Simulation summary

Calculations on niobium oxydibromide (NbOBr₂) in C2, no. 5 with r2SCAN yield a mean electron mass of 0.99 electron masses. With r2SCAN+rVV10, we obtain for BaSrCa₂Sn₂ in P4mm, no. 99 a mean electron mass of 0.35 electron masses. Calculations on ordered TeBr₀.₅Cl₀.₅ in C2/m, no. 12 with r2SCAN yield a mean electron mass of 0.35 electron masses. Calculations on Mn₃As₂ in P4₂/nmc, no. 137 with r2SCAN+rVV10 yield a mean electron mass of 2.24 electron masses. With r2SCAN+rVV10, we obtain for Cs₃Mn₂GeCl₉ in P6₃/mmc, no. 194 a mean electron mass of 3.53 electron masses. Calculations on CaMgGe₂N₄ in I-4, no. 82 with r2SCAN yield a mean electron mass of 0.27 electron masses. Calculations on ordered SnSe₀.₅S₀.₅ in R3m, no. 160 with r2SCAN yield a mean electron mass of 0.20 electron masses. With r2SCAN, we obtain for GaAlO₃ in R3m, no. 160 a mean electron mass of 0.32 electron masses. Calculations on SnO in Cmce with r2SCAN+rVV10 yield a mean electron mass of 0.33 electron masses. Calculations on Ba2HfSnO6 in Fm-3m with r2SCAN yield a mean electron mass of 0.39 electron masses. With r2SCAN+rVV10, we obtain for CsYTe₂ in R-3m, no. 166 a mean electron mass of 0.47 electron masses. Calculations on CaMg₅Sb₂As₂ in P-3m1, no. 164 with r2SCAN+rVV10 yield a mean electron mass of 0.37 electron masses. With r2SCAN, without spin-orbit coupling, we obtain for ZrSe₂S in P2₁/m, no. 11 a mean electron mass of 0.28 electron masses. With r2SCAN+D4, we obtain for Hg₄As₂ICl in Pmma, no. 51 a mean electron mass of 0.13 electron masses. With r2SCAN, we obtain for C₂H in R-3m, no. 166 a mean electron mass of 0.38 electron masses. When TlBr (Pm-3m) is measured, the electron mass is 0.525 m_e (CsCl structure, polaron mass, R point). With r2SCAN+rVV10, we obtain for B2 thallium monobromide a mean electron mass of 0.22 electron masses. In experiments on PbSe (Fm-3m), the electron mass is 0.07 m_e (300 K). Calculations on PbSe in Cmcm with r2SCAN+rVV10 yield a mean electron mass of 0.21 electron masses. In experiments on InS (orthorhombic, Pnnm), the electron mass is 0.4 m_e. With r2SCAN+rVV10, we obtain for indium(II) sulfide (InS) in P4₁22, no. 91 a mean electron mass of 0.33 electron masses. Calculations on LuHS in P-6m2, no. 187 with r2SCAN+D4 yield a mean electron mass of 0.30 electron masses. With r2SCAN, we obtain for LuAgS₂ in I4₁/amd, no. 141 a mean electron mass of 0.30 electron masses. With r2SCAN+rVV10, we obtain for Ba₂BiI in R-3m, no. 166 a mean electron mass of 0.39 electron masses. Calculations on BiSbI₂ in C2/m, no. 12 with r2SCAN+rVV10 yield a mean electron mass of 0.26 electron masses. Calculations on PbSb₂Se₂S₂ in R-3m, no. 166 with r2SCAN+rVV10 yield a mean electron mass of 0.18 electron masses. Calculations on Li₅CdO₃ in P2/m, no. 10 with r2SCAN yield a mean electron mass of 1.09 electron masses. With r2SCAN, we obtain for K2ZrO3 in C2/m a mean electron mass of 1.14 electron masses. With r2SCAN+D4, we obtain for Sc2O2ICl in P4mm a mean electron mass of 3.54 electron masses. With r2SCAN, we obtain for LiGa₂SbO₆ in R3, no. 146 a mean electron mass of 0.33 electron masses. With r2SCAN, we obtain for layered perovskite distrontium titanate a mean electron mass of 0.68 electron masses. Calculations on SbPO4 in P21/m with r2SCAN yield a mean electron mass of 2.46 electron masses. With r2SCAN, we obtain for cubic double perovskite Ba₂YBiO₆ a mean electron mass of 0.51 electron masses. Calculations on Ge₂SiSe₄ in Pc, no. 7 with r2SCAN yield a mean electron mass of 0.86 electron masses. Calculations on Y₂Th₃MoO₁₂ in P4/nbm, no. 125 with r2SCAN yield a mean electron mass of 12.13 electron masses.